Simulation summary

A (110) slab of scandium telluride (Sc5Te2) (space group Cmcm) (Te-terminated, with Sc, Sc and Te beneath) was studied in r²SCAN, where its work function Φ equals 3.35 eV.
Within r²SCAN, a (110) slab of ordered Ga0.25Al0.75P (space group P-43m) (GaAlP2-terminated, with Al2P2 beneath, from the bulk band edges) is found to have an E_vac − E_VBM of 5.91 eV.
The (011) surface of CaAg2 (space group Imma) (ending in CaAg over Ag) was studied in r²SCAN, where its surface formation energy equals 0.73 J/m2.
Aluminum substituting for zirconium in ordered Hf0.5Zr0.5O2 (space group Pc) (ordered alloy structure) was studied in PBE0, where its acceptor ionization energy (0/−1) equals 1.40 eV.
Within r2SCAN with HSE06 band edges, gallium on the aluminum site in ordered Ga0.5Al0.5F3 (space group R-3) (defect formation energy minimized over growth conditions) is found to have a defect formation energy at mid-gap of 0.18 eV.
barium diselenide (space group I4_1/amd) was studied in r2SCAN+rVV10, where its energy above hull (E_hull) equals 63 meV/atom, its E_coh per atom equals 4.12 eV atom⁻¹ and its ρ equals 4.97 g/cc. In the lab, BaSe2 (ThC2 type, C2/c) shows a density of 4.94 g/cm³ (X-ray diffraction).
Within r²SCAN, a neutral vacancy on the rhodium sublattice in Cr3Si-type RhNb3 (Rh-rich) is found to have a formation energy E_f of 4.72 eV.
Within r²SCAN, a (101) slab of calcium platinum silicide (CaPt2Si2) (space group P4/nmm) (PtSi-terminated, with PtSi and PtSi beneath) is found to have a work function Φ of 5.05 eV.
Antimony substituting for germanium in lithium calcium germanate (space group I-42m) was studied in r2SCAN with HSE06 band edges, where its luminescence band width at 300 K for capture of a hole by the defect with charge -1 equals 0.81 eV.
Within r²SCAN, a (111) slab of PtIn2 intermetallic (space group Fm-3m) (In-terminated, with Pt beneath) is found to have a change in distance of the outermost In atoms from the slab midplane on relaxation of -0.04 Å.
Within r2SCAN with HSE06 band edges, K on Ba's site in BaGa4O7 (space group Pmn21) (remark: further charges may be stable) is found to have an acceptor ionization energy (0/−1) of 1.39 eV and a (0/−1) charge transition level below the CBM of 3.20 eV.
A vacancy on the barium sublattice in barium silver arsenide (BaAgAs) (space group P6_3/mmc) (defect formation energy minimized over growth conditions) was studied in r2SCAN+rVV10 with HSE06 band edges, where its ΔEf(q = 0) with the Fermi energy at the VBM equals 1.37 eV, its ΔEf(q = -1) with the Fermi energy at the VBM equals 1.38 eV and its ΔEf(q = -2) with the Fermi energy at the VBM equals 1.40 eV.
Carbon on the nitrogen site in Al5C3N (space group P6_3mc) was studied in r2SCAN with HSE06 band edges, where its acceptor ionization energy (0/−1) equals 0.16 eV and its (0/−1) charge transition level below the CBM equals 1.47 eV.
Within HSE, magnesium substituting for gallium in GaInO3 II is found to have a no-phonon line energy for electron trapping by the defect in charge state 0 of 2.40 eV, a lattice reorganization energy λ (e⁻ capture, initial q = 0) of 1.13 eV, a mean phonon energy ħω for electron capture at q = 0 of 57 meV, a lower limit of the Huang-Rhys parameter for electron capture at q = 0 of 19.6, a classical energy barrier to non-radiative electron capture by the defect in charge state 0 of 0.36 eV and a photoluminescence peak energy for radiative recombination of a conduction-band electron with the defect in charge state 0 of 1.27 eV.
Within r²SCAN, a (101) slab of Ti2Cu3 intermetallic (space group P4/nmm) (terminated by a half layer of Cu, with TiCu beneath) is found to have a surface formation energy of 2.38 J/m2.
Interstitial lithium diffusion in LiBr·H2O (space group Cmcm) (ion charge: 1, path: the easiest) was studied in HSE06 on a learned potential's paths, where its migration energy barrier equals 0.23 eV.
A (101) slab of europium palladium phosphide (EuPd2P2) (space group I4/mmm) (Pd-terminated, with P beneath and, on the other side, Eu-terminated, with Pd beneath) was studied in r²SCAN, where its surface energy γ̄ (mean of top and bottom surfaces) equals 1.14 J/m2 and its mean direction-averaged surface stress (tensile positive) equals 1.1 N/m.
Within r²SCAN, a neutral vacancy on the silicon sublattice in niobium palladium silicide (NbPdSi) (space group Pnma) (Si-rich) is found to have an unrelaxed E_form of 3.13 eV and a net moment change of 0.0 Bohr magnetons.
Within r²SCAN, a (021) slab of ZrSi2-type hafnium digermanide (Ge-terminated, with Ge and Hf beneath) is found to have a change in distance of the outermost Ge atoms from the slab midplane on relaxation of -0.05 Å.
Within r²SCAN, a neutral vacancy on the mercury sublattice in SmScHgTl intermetallic (space group F-43m) (Hg-rich) is found to have a formation energy E_f of 1.40 eV.
Within r2SCAN with HSE06 band edges, Ga on Y's site in cubic Y2O3 (space group Ia-3) (site 8a at 0 0 0, in the growth that favours it most) is found to have a defect formation energy at mid-gap of 1.56 eV.
Interstitial zinc diffusion in disilicon dinitride oxide (orthorhombic, doubly positive) was studied in r²SCAN (remark: this method missed its lab check), where its ΔEm ([0 0 1] direction) equals 0.64 eV.
The (001) surface of Pt2NiGe (space group Fmmm) (ending in half a plane of Pt over Ge) was studied in r²SCAN, where its work function Φ equals 4.74 eV.
A (10-11) slab of V6C2N (space group P-31m) (V-terminated, with V and C beneath) was studied in r²SCAN, where its isotropic part of the surface stress tensor (positive for tension) equals 0.9 N/m.